DFT results

## ThFeAsN (space group P4/nmm)
DFT (r2SCAN) results
field gradient Vzz (Th): 25.5 ×10²¹ V/m²
field gradient's asymmetry (Th): 0.15
quadrupole coupling size (Th): 1916 MHz
highest NQR line (Th): 572 MHz
field gradient Vzz (Fe): 2.06 ×10²¹ V/m²
field gradient's asymmetry (Fe): 0.45

## RuAg2Zn5 (space group I4/mmm)
DFT (r2SCAN) results
field gradient Vzz (Ru): -0.52 ×10²¹ V/m²
field gradient's asymmetry (Ru): 0.00
quadrupole coupling size (Ru): 5.82 MHz
highest NQR line (Ru): 1.75 MHz
field gradient Vzz (Ag): 3.19 ×10²¹ V/m²
field gradient's asymmetry (Ag): 0.00